Computed values

Crystal	Symmetry	Theory	Volume [Å³/atom]
LiHfON	I41md	PBE0	11.0